First-principles data

Compound & Symmetry & Functional & Remark & Formation energy [eV per atom] \\
\hline
RbMgMnCl$_6$ (rubidium magnesium manganese chloride) & C2 & DFT (PBEsol) & - & -1.55 \\
Cu$_3$Ta$_2$O$_8$ (copper tantalum oxide) & P$\bar{1}$ & hybrid DFT (HSE06) & not the ground state & -1.91 \\
ZnInSn & F-43m & DFT (r2SCAN) & - & 0.08 \\
Zr-Ru-Pd compound Zr$_2$RuPd & P4/mmm & DFT (PBEsol) & - & -0.61 \\